DFT results

## rhombohedral Al1 Au4 Mg2 Sr1 (R-3m)
MACE-MPA-0 (machine-learned potential) results
bulk modulus: 53 GPa

## tetragonal Hf3 Ni2 Ru4 Sc3 (I4/mmm)
MACE-MPA-0 (machine-learned potential) results
shear modulus (Hill average): 72.81 GPa
Young's modulus (Hill average): 188.6 GPa
highest zone-centre vibration of the computed cell: 261.0 cm⁻¹
energy of mixing from Sc3Ru2Ni and Hf3Ru2Ni in the P4/mmm structure: -41.34 meV/atom
Poisson's ratio (Hill average): 0.295
longitudinal speed of sound in a polycrystal: 5.017 km/s

## K2MgGeS4 (I-42m), (100) surface, 11.4 Å film
r²SCAN results
theoretical smallest direct gap: 3.368 eV

## Pd1 Se6 W1 Zr1, neutral W-on-Se antisite (WSe) (site 3 of 6) in a sheet, supercell size: 27 atoms, reference: pure elements
HSE results
remark: doubtful: it includes the strain energy of another functional's geometry
defect formation energy: 2.5 eV

## trigonal Cu2 P2 U1 (11-20) (P-3m1), film thickness 7.7 Å
r²SCAN results
density of states within about 0.2 eV of the Fermi level: 0.661 states/eV per atom
spin polarisation near the Fermi level: 35.02 %
largest spin moment on one atom: 2.516 μB

## tetragonal Bi1 Y1 Zr1 (100) (I4/mmm), film thickness 4.3 Å
SevenNet-0 (machine-learned potential) results
surface energy: 0.9 J/m2

## rhombohedral Hf2 N2 Zr1 (R3m)
GGA-PBEsol results
density of states within about 0.4 eV of the Fermi level: 0.455 states/eV per atom

## RbTl3Ta2S2Br10 (Pmm2)
HSE results
theoretical band gap: 2.6 eV

## ScRhPtZn (F-43m)
GGA-PBEsol results
density of states within about 0.4 eV of the Fermi level: 0.421 states/eV per atom

## CdZn2SeTe2 (I-4m2)
r2SCAN+D4 results
volume: 28 Å³/atom

## triclinic Bi5 S4 Sb1 Te5 (P1), neutral Bi vacancy (VBi) (site 2 of 5), supercell size: 30 atoms, reference: pure elements
TM results
remark: doubtful: it includes the strain energy of another functional's geometry
defect formation energy: 1.8 eV

## monoclinic Sc1 Zr4 (C2/m), neutral Sc-on-Zr antisite (ScZr), 30-atom supercell
GGA-PBEsol results
density of states within about 0.4 eV of the Fermi level: 1.396 states/eV per atom

## monoclinic Mo1 N1 Ta1 (010) (Cm), film thickness 7.3 Å
GGA-PBEsol results
work function: 4.0 eV

## Pd2GeSi (P4mm), (110) surface, 19.3 Å film
OFR2 results
remark: doubtful: it includes the strain energy of another functional's geometry
surface energy: 0.8 J/m2

## Ba3SrNb2O9 (P-3m1), Lu substituting for Ba (12-fold site), 1 in 9
r²SCAN results
remark: doubtful: the cell's symmetry or starting geometry may have kept it from a lower structure
substitution energy: 1.8 eV

## hexagonal Cu1 La1 Mg1 (P-62m), neutral Cu vacancy (VCu) (9-fold site), supercell size: 27 atoms, reference: pure elements
vdW-DF-cx results
remark: doubtful: it includes the strain energy of another functional's geometry
defect formation energy: 0.9 eV

## Mg2LaSnGe (I4mm), (100) surface, 6.6 Å film
LDA results
work function: 3.9 eV

## monoclinic C5 Ta2 Zr4 (010) (C2/m), film thickness 9.7 Å
BLYP results
work function: 3.1 eV

## orthorhombic Hg3 S1 Te2 (Imm2)
optPBE-vdW results
energy of formation: -0.1 eV/atom

## tetragonal Al1 In2 Sc3 (P4/mmm)
GGA-PBEsol results
density of states within about 0.4 eV of the Fermi level: 0.823 states/eV per atom

## MgCu2SiS3Se (Cm), Br substituting for S (site 2 of 2), 1 in 12
GGA-PBEsol results
net spin moment of the cell: 1 μB
largest spin moment on one atom: 0.230 μB

## Ni5CuGe2 (Pbam), Si substituting for Ge, 1 in 8
r²SCAN results
density of states within about 0.4 eV of the Fermi level: 0.488 states/eV per atom

## monoclinic Ag1 Ni1 O2 (100) (C2/m), film thickness 10.4 Å
r²SCAN results
largest spin moment on one atom: 0.828 μB

## CuAu-I-type PtMn
rVV10 results
remark: doubtful: the run may have ended in a false, metastable or unconverged electronic or spin state
density of states within about 0.4 eV of the Fermi level: 0.690 states/eV per atom
largest spin moment on one atom: 3.346 μB
expt.: ordered moment 4.3 μB (for Mn, neutron diffraction)